Crystal; System; Functional; Remark; Result
gaseous AsH(tBu); name: (tert-butyl)hydridoarsenic; PBE0-D3(BJ)//ωB97X-D3(BJ); not checked against measurements; "vertical ionization energy 8.32 eV; ionization energy (adiabatic, cation rearranged) 7.62 eV; electron affinity at the fixed neutral geometry 0.93 eV; EA_ad 1.01 eV; vertical detachment energy (VDE) of the anion 1.02 eV"
gaseous WCl2(NH2); name: amidodichlorotungsten; r2SCAN-D4//ωB97X-D3(BJ); not checked against measurements; "vertical ionization energy 7.81 eV; electron affinity at the fixed neutral geometry 0.87 eV"
gaseous AlCl(NH3); name: amminechloroaluminium; B2GP-PLYP-D3(BJ)//ωB97X-D3(BJ); not checked against measurements; "vertical ionization energy 7.62 eV; adiabatic ionization potential 7.15 eV"
gaseous Mo(CO)(PH3); name: carbonyl(phosphine)molybdenum; ωB97M-V//ωB97X-D3(BJ); "not checked against measurements; a ground state's spin is unsure; the neutral has a lower form"; "vertical ionization energy 6.41 eV; adiabatic ionization potential 5.61 eV; EA_ad (rearranged anion structure) 2.24 eV"
gaseous GeHMeCl2; name: dichloro(methyl)germane; B2GP-PLYP-D3(BJ)//ωB97X-D3(BJ); not checked against measurements; "vertical ionization energy 10.97 eV; adiabatic ionization potential 10.56 eV; EA_ad 0.72 eV; vertical detachment energy (VDE) of the anion 2.77 eV"
gaseous SrCp2; name: bis(cyclopentadienyl)strontium; r2SCAN-D4//ωB97X-D3(BJ); not checked against measurements; "vertical ionization energy 7.33 eV; adiabatic ionization potential 7.10 eV; EA_ad 0.40 eV; vertical detachment energy (VDE) of the anion 0.48 eV"
gaseous TeBr4; name: tellurium tetrabromide; r2SCAN-D4//ωB97X-D3(BJ); not checked against measurements; "vertical ionization energy 9.39 eV; adiabatic ionization potential 9.12 eV; electron affinity at the fixed neutral geometry 2.15 eV; EA_ad 3.63 eV; vertical detachment energy (VDE) of the anion 4.13 eV"
gaseous AsHI; name: hydridoiodoarsenic; r2SCAN-D4//ωB97X-D3(BJ); not checked against measurements; "vertical ionization energy 8.59 eV; adiabatic ionization potential 8.58 eV; EA_ad 1.61 eV"
gaseous S(NH2)2; name: diamidosulfur; r2SCAN-D4//ωB97X-D3(BJ); not checked against measurements; "vertical ionization energy 8.93 eV; adiabatic ionization potential 7.86 eV"
gaseous Mo(iPrCp)2H; name: hydridobis(isopropylcyclopentadienyl)molybdenum; ωB97M-V//ωB97X-D3(BJ); not checked against measurements; "vertical ionization energy 5.92 eV; electron affinity at the fixed neutral geometry 0.52 eV; EA_ad 0.69 eV; vertical detachment energy (VDE) of the anion 0.76 eV"
gaseous CuCp(C2H4); name: (cyclopentadienyl)(ethylene)copper; PBE0-D3(BJ)//ωB97X-D3(BJ); not checked against measurements; "vertical ionization energy 7.43 eV; adiabatic ionization potential 7.30 eV"
gaseous GaMe(hfac); name: (hexafluoroacetylacetonato)(methyl)gallium; ωB97M-V//ωB97X-D3(BJ); not checked against measurements; "vertical ionization energy 7.13 eV; adiabatic ionization potential 6.68 eV; electron affinity at the fixed neutral geometry 0.72 eV"
gaseous GaF3(PMe3); name: trifluoro(trimethylphosphine)gallium; PBE0-D3(BJ)//ωB97X-D3(BJ); not checked against measurements; "vertical ionization energy 10.40 eV; IE_ad (cation made up of loosely associated fragments) 9.08 eV; AEA (anion consists of loosely bound fragments) 0.47 eV; vertical photodetachment energy of the anion (loosely associated fragments) 3.55 eV"
gaseous c-C4H2F4; name: 3,3,4,4-tetrafluorocyclobutene; ωB97M-V//ωB97X-D3(BJ); -; "vertical ionization energy 11.79 eV; EA_ad 0.04 eV"
gaseous MoF4Cl2; name: dichlorotetrafluoromolybdenum; B2GP-PLYP-D3(BJ)//ωB97X-D3(BJ); not checked against measurements; "vertical ionization energy 12.26 eV; adiabatic ionization potential 10.99 eV; electron affinity at the fixed neutral geometry 3.97 eV; EA_ad 4.36 eV; vertical detachment energy (VDE) of the anion 4.50 eV"
gaseous YF3; name: yttrium trifluoride; r2SCAN-D4//ωB97X-D3(BJ); not checked against measurements; "vertical ionization energy 12.29 eV; electron affinity at the fixed neutral geometry 0.89 eV; EA_ad 1.06 eV; vertical detachment energy (VDE) of the anion 1.26 eV"
gaseous GaMe2(SiH3); name: dimethyl(silyl)gallium; r2SCAN-D4//ωB97X-D3(BJ); not checked against measurements; "vertical ionization energy 8.83 eV; adiabatic ionization potential 8.02 eV; EA_ad 0.51 eV; vertical detachment energy (VDE) of the anion 1.20 eV"
gaseous GaCl(OH)2; name: chlorodihydroxogallium; PBE0-D3(BJ)//ωB97X-D3(BJ); not checked against measurements; "vertical ionization energy 11.42 eV; adiabatic ionization potential 10.93 eV; EA_ad 1.08 eV; vertical detachment energy (VDE) of the anion 2.51 eV"
gaseous WOS; name: oxosulfidotungsten; PBE0-D3(BJ)//ωB97X-D3(BJ); "not checked against measurements; a ground state's spin is unsure"; "vertical ionization energy 8.36 eV; adiabatic ionization potential 8.29 eV; electron affinity at the fixed neutral geometry 2.17 eV; EA_ad 2.33 eV"
gaseous AlBrI2; name: bromodiiodoaluminium; PBE0-D3(BJ)//ωB97X-D3(BJ); -; "vertical ionization energy 9.47 eV; adiabatic ionization potential 9.34 eV"
gaseous SnMe3(NEt2); name: (diethylamido)trimethyltin; PBE0-D3(BJ)//ωB97X-D3(BJ); not checked against measurements; "vertical ionization energy 7.24 eV; adiabatic ionization potential 6.71 eV"
gaseous InH(OtBu); name: (tert-butoxo)hydridoindium; PBE0-D3(BJ)//ωB97X-D3(BJ); not checked against measurements; "vertical ionization energy 7.58 eV; adiabatic ionization potential 6.67 eV; electron affinity at the fixed neutral geometry 1.27 eV; EA_ad 1.77 eV; vertical detachment energy (VDE) of the anion 2.16 eV"
gaseous Zn(O2CH); name: (formato)zinc; CCSD(T)//ωB97X-D3(BJ); not checked against measurements; "vertical ionization energy 8.46 eV; adiabatic ionization potential 8.21 eV; electron affinity at the fixed neutral geometry 1.51 eV; EA_ad (rearranged anion structure) 1.91 eV; vertical detachment energy of the rearranged anion 2.73 eV"
gaseous TaI; name: tantalum monoiodide; B2GP-PLYP-D3(BJ)//ωB97X-D3(BJ); "not checked against measurements; a ground state's spin is unsure"; "vertical ionization energy 6.87 eV; adiabatic ionization potential 6.81 eV"
gaseous La(NH2)2; name: diamidolanthanum; r2SCAN-D4//ωB97X-D3(BJ); not checked against measurements; "vertical ionization energy 4.93 eV; adiabatic ionization potential 4.80 eV; electron affinity at the fixed neutral geometry 0.46 eV; EA_ad 0.46 eV; vertical detachment energy (VDE) of the anion 0.49 eV"
gaseous ZnMe(NHtBu); name: (tert-butylamido)(methyl)zinc; ωB97M-V//ωB97X-D3(BJ); not checked against measurements; "vertical ionization energy 7.86 eV; adiabatic ionization potential 7.65 eV"
gaseous Mo(C6H6)(CO)2; name: (benzene)dicarbonylmolybdenum; B2GP-PLYP-D3(BJ)//ωB97X-D3(BJ); not checked against measurements; "vertical ionization energy 7.26 eV; adiabatic ionization potential 7.06 eV; electron affinity at the fixed neutral geometry 1.07 eV; EA_ad 1.33 eV; vertical detachment energy (VDE) of the anion 1.50 eV"
gaseous GaMe3(AsH3); name: (arsine)trimethylgallium; r2SCAN-D4//ωB97X-D3(BJ); not checked against measurements; "vertical ionization energy 8.67 eV; adiabatic ionization potential 7.80 eV"
gaseous S2; name: disulfur; B2GP-PLYP-D3(BJ)//ωB97X-D3(BJ); not checked against measurements; "vertical ionization energy 9.39 eV; electron affinity at the fixed neutral geometry 1.36 eV; vertical detachment energy (VDE) of the anion 1.67 eV"
gaseous SiF2(OEt); name: ethoxodifluorosilicon; PBE0-D3(BJ)//ωB97X-D3(BJ); not checked against measurements; "vertical ionization energy 9.31 eV; adiabatic ionization potential 7.80 eV; electron affinity at the fixed neutral geometry 1.05 eV; EA_ad 1.91 eV; vertical detachment energy (VDE) of the anion 2.81 eV"
gaseous In(OMe); name: methoxoindium; r2SCAN-D4//ωB97X-D3(BJ); not checked against measurements; "vertical ionization energy 8.54 eV; adiabatic ionization potential 8.24 eV"
gaseous FeCpCl(CO)2; name: dicarbonylchloro(cyclopentadienyl)iron; PBE0-D3(BJ)//ωB97X-D3(BJ); not checked against measurements; "vertical ionization energy 7.80 eV; adiabatic ionization potential 7.56 eV; electron affinity at the fixed neutral geometry 0.79 eV; EA_ad 1.49 eV; vertical detachment energy (VDE) of the anion 2.17 eV"